First-principles data

| formula | space group | case | functional | result | expt. |
|---|---|---|---|---|---|
| 6R-CaSi2 | - | - | DFT-r2SCAN | ρ 2.44 g/cm³; energy relative to the most stable decomposition products -16 meV per atom; atomization energy per atom 4.24 eV/atom; DOS at the Fermi level 0.15 per eV per atom | density = 2.5 g/cm³ (298 K) |
| V3AsN | Cmcm | - | DFT-PBEsol | magnetic moment 0.00 μB per atom | - |
| tetragonal BaScSb | I4/mmm, No. 139 | face: (0 0 1) | PBE, with faces that a learned potential relaxed and DFT didn't | E_f (5 nm NP, from slabs relaxed by MLIP, not DFT) -0.643 eV/atom | - |
| tetragonal Na2Sc4Pd5 | I4/mmm, No. 139 | - | r²SCAN+rVV10 | volume 19.6 Å^3/atom | - |
| crystal of silicon grown at 850 °C with gallium impurities at a density of 10^20.3 cm⁻³ | - | - | HSE (25% exact exchange in Si, 33% in Ge) | acceptor ionization energy E_A 0.0513 eV | - |
| orthorhombic SrLaGa | Cmcm, No. 63 | - | DFT-PBE | energy relative to the most stable decomposition products 39 meV per atom | - |
| GdOI | R-3m | - | r²SCAN+rVV10 | ρ 6.89 g/cm³; energy relative to the most stable decomposition products 95 meV per atom; atomization energy per atom 5.76 eV/atom | - |
| cubic CrGa4 | Im-3m, No. 229 | (211) slab, no spin | r²SCAN+rVV10 | surface energy γ 1.91 J/m^2 | - |
| cubic Li2IrZn | F-43m, No. 216 | - | DFT-r2SCAN | magnetic moment 0.00 μB per atom | - |
| Zn2GaSe3Br | Pm | - | derived from our DFT code (HSE06), and from the study of doping limits (r²SCAN+rVV10, against HSE06's band edges) | separation of the n-type and p-type Fermi-level pinning energies 1.19 eV | - |
| cubic Cs2Sn2O3 | I2_13, No. 199 | - | r²SCAN+rVV10 | enthalpy of formation -1.63 eV/atom | - |
| KNaRu2As2 | P4mm | - | r²SCAN+rVV10 | magnetic moment 0.00 μB per atom | - |
| trigonal ZnSnCl6 | P312, No. 149 | - | r²SCAN+rVV10 | enthalpy of formation -1.21 eV/atom | - |
| Ga3InSb4 system at a strain level of −2 percent | - | - | VASP (HSE06, coarse mesh) | log10 of the direct eeh Auger coefficient -28.95 cm⁶/s; base-10 logarithm of the direct hole Auger coefficient -27.16 cm⁶/s; intervalley separation from Γ to the lowest X or L valley 0.239 eV | - |
| hexagonal NaZnAsO4 | P6_3, No. 173 | - | r²SCAN+U, scaled to measurement | E_em(Mn²⁺) from r²SCAN+U 2.15 eV | - |
| Mg knocked out of GaN at +0.5% strain | - | - | VASP (LDA) | threshold electron energy for displacement 148 keV; Frenkel pair energy 7.89 eV; return barrier 1.11 eV; Ω_rel (pair) 10.9 Å3 | - |
| HfO2: monoclinic HfO2 with 1 O and 1 H added, in charge state +1, structure 29adc7 | - | - | Our DFT code (PBEsol) | E − E_initial 0.16 eV | - |
| monoclinic BiBr2Cl | C2/m, No. 12 | - | HSE06+D3 | volume 33.1 Å^3/atom | - |
| rhombohedral Sr3NiRh | R3m, No. 160 | - | r²SCAN+rVV10 | magnetic moment 0.00 μB per atom | - |
| BaPdAl | P63/mmc | (10-12) surface | DFT-r2SCAN | surface energy γ 0.60 J/m^2 | - |
| 20-nm-thick silicon with 7×10²⁰ P atoms/cm³ on a wafer with 1×10¹⁸ In atoms/cm³ following heat treatment at 1250 °C for 0.005 s | - | - | VASP (LDA) | sheet resistivity 191 Ω/sq; active surface dopant concentration N_s 43.1 10¹⁹ cm⁻³ | - |
| hexagonal CaLa2Cu3Si3 | P-6m2, No. 187 | (0001) slab, another cut | DFT-r2SCAN | surface energy γ 1.23 J/m^2 | - |
| monoclinic KCuNb2O6 | C2/m, No. 12 | no spin | DFT-r2SCAN | ρ 4.25 g/cm³; atomization energy per atom 5.90 eV/atom | - |
| cubic ZrWTc2 | Fm-3m, No. 225 | - | r²SCAN+rVV10 | enthalpy of formation -0.31 eV/atom | - |